Ge2 Si7 Sn5 in #1, neutral silicon on the tin site (site 3 of 5), 42-atom cell, from the pure elements
functional: vdW-DF-C09
remark: doubtful: it includes the strain energy of another functional's geometry
E_f: -0.10 eV